DFT results

A Ga atom (bonded to 5 O; 2.54 Å from the defect) at an O vacancy holding two H (charge +2; as one H on metal and a hydroxyl; the missing O was bonded to 3 In and 1 Zn; nearest metals In at 2.0 Å, In at 2.3 Å, In at 2.4 Å, Zn at 2.4 Å and Zn at 3.0 Å) in amorphous InGaZnO4 was studied in LAK on r2SCAN geometries (remark: such values missed their lab check; a learned potential made the glass), where its ⁷¹Ga QCC (C_Q) equals 9.3 MHz.